Compound & Symmetry & Method & Theoretical electronic band gap [eV] & observed \\
\hline
K4SrAs2 & R-3m & r2SCAN+rVV10 & 0.00 & - \\
Cs3FeBr5 & I4/mcm & r2SCAN+rVV10 & 0.68 & - \\
KNaBiAs & P21/c & HSE06 hybrid DFT & 0.16 & - \\
β-CsBiS2 & P21/c & HSE06 hybrid DFT & 2.07 & band gap = 1.43 eV (β, CsSbS2 type) \\